DFT results

We ran HSE06 on Sn$_2$GeSi [I-42d] and found that its lattice contribution to the a-axis thermal conductivity at 300 K (HSE06 + BTE) is 62.94 W/m·K, its lattice thermal conductivity along the b axis at 300 K from the Boltzmann transport equation with HSE06 is 62.94 W/m·K, its HSE06 κ$_{ph}$(300 K) along the crystallographic c axis from the Peierls–Boltzmann equation is 59.80 W/m·K, its thermal-conductivity-weighted median phonon mean free path at 300 K from HSE06 BTE calculations is 2159.4 nm, its orientation-averaged phonon thermal conductivity at 300 K excluding phonon-isotope scattering (BTE with the HSE06 hybrid functional) is 70.47 W/m·K and its four-phonon scattering fraction for heat-carrying phonons at 300 K (BTE, HSE06) is 19.5 %.

When MgHfN2 [I41/amd] is calculated with evGW0 from r2SCAN, the smallest direct gap from eigenvalue self-consistent GW0 is 2.01 eV.

When the (11-22) surface of Sc5Si3 [P63/mcm] is calculated with r²SCAN, the surface energy σ is 1.50 J/m^2.

When AgZn$_2$GaS$_4$ [I-42m] is calculated with r2SCAN with the gap of HSE06, with independent particles, the maximum principal long-wavelength index of refraction is 2.36 and the effective single-oscillator energy is 6.4 eV.

We ran r2SCAN+rVV10 on Rb$_2$Bi$_2$O$_5$ [P4/mmm] and found that its volume is 18.0 A^3/atom.

We ran r2SCAN+rVV10 with independent particles and r2SCAN+rVV10's gap, at long wavelengths on NaGeN [P6$_3$mc] (gap: own, wavelength: 589, thickness: 500) and found that its zero-frequency IPA refractive index n(0) is 2.57 and its long-wavelength birefringence in the independent-particle approximation is 0.280.

We ran derived from AMSET without the carriers' screening of phonons (r2SCAN's bands fitted to HSE06's, with spin-orbit coupling), and from the phonons' Boltzmann equation (r2SCAN) on BaGa4O7 [C2/c] and found that its ZT_max (n-type, T = 900 K, κ$_{ph}$ scaled from 300 K) is 0.101.

We ran r²SCAN on HfWSi [Pnma] and found that its magnetization M is 0.00 μB/atom.

When Zn$_3$CoFe$_8$O$_{16}$ [Cm] is calculated with r2SCAN+U, the largest site-resolved magnetic moment is 4.00 μB, the μ_0M_s is 0.00 T and the energy gain of the FM state over the most stable alternative spin configuration is -76 meV per magnetic atom.

We ran r²SCAN on Ca$_3$PtZn$_2$ [Pnma] and found that its density is 4.77 g/cc, its ΔE vs. competing phases is 30 meV atom⁻¹, its energy of cohesion is 3.02 eV per atom and its density of states at the Fermi level is 0.63 per eV per atom.

When Ti$_6$RhGa$_5$ [Immm] is calculated with r²SCAN (remark: the magnetic order is undecided), the largest site-resolved magnetic moment is 0.56 μB, the μ_0M_s is 0.00 T, the absolute spin polarisation at the Fermi level is 0.00 % and the energy gain of the FM state over the most stable alternative spin configuration is -7 meV per magnetic atom.

When MgBe$_2$ [P6/mmm] is calculated with r2SCAN, from the Fermi surface, the mean free-carrier plasma frequency ω$_{pl}$ is 7.18 eV.

We ran HSEsol on Tl$_3$Cu$_3$Ta$_2$S$_8$ [C2] and found that its theoretical energy band gap is 2.72 eV.

We ran Boltzmann equation in the hybrid HSE06 on mcconnellite (CuCrO$_2$) and found that its mode-averaged phonon linewidth normalized by frequency at 300 K with the HSE06 hybrid functional is 0.7 %.

When BaPd2Sn [Pmmn] is calculated with r²SCAN, the formation energy is -0.76 eV per atom.

When ZnCo$_3$Fe$_8$O$_{16}$ [P-4m2] is calculated with r2SCAN+U, the theoretical Kane parameter E$_p$ for the transition across the lowest direct bandgap is 0.12 eV, the theoretical optical absorption edge minus bandgap is 1.27 eV, the birefringence at a wavelength of 589 nm is 0.001 and the refractive index at 589 nm is 2.53.

We ran HSE06 on olivine-type Ca$_2$GeO$_4$ and found that its theoretical energy band gap is 5.46 eV.

We ran r2SCAN+rVV10 on ScSbS3 [P21/m] and found that its r2SCAN Boltzmann-transport lattice thermal conductivity κ$_l$ along the best-conducting direction at 300 K is 8.75 W/m·K.

We ran rev-vdW-DF2 on La$_2$O [P4/mmm] and found that its volume is 22.6 A^3/atom.

When AlGeO3 [P-31m] is calculated with r²SCAN, the G is 77 GPa and the Young modulus is 197 GPa.

When ScGaO3 [P63cm] is calculated with r²SCAN, the κ$_{lat}$ along the a axis at 300 K from the phonon Boltzmann equation in r2SCAN is 12.85 W/m·K, the κ$_L$ along b at 300 K (r2SCAN, phonon BTE) is 12.85 W/m·K, the lattice thermal conductivity along the c axis at 300 K (BTE, r2SCAN) is 13.40 W/m·K, the phonon mean free path at which the normalized cumulative κ$_L$ reaches 0.5 (BTE with r2SCAN, T = 300 K) is 58.4 nm, the direction-averaged phonon thermal conductivity of the isotopically pure crystal at 300 K from the Boltzmann transport equation with r2SCAN is 13.28 W/m·K and the 4-phonon to total scattering rate ratio for heat-carrying modes (phonon BTE, r2SCAN, 300 K) is 3.3 %.

We ran r²SCAN on the (116) facet of chalcopyrite CdGeP$_2$ and found that its surface energy σ is 0.78 J/m^2.

We ran r²SCAN on the (10-11) facet of V$_2$GaC [P6$_3$/mmc] and found that its surface energy σ is 2.34 J/m^2.

When MgHg$_3$Se$_4$ [P-43m] is calculated with r²SCAN, the density is 6.82 g/cc, the ΔE vs. competing phases is 18 meV atom⁻¹ and the energy of cohesion is 2.20 eV per atom.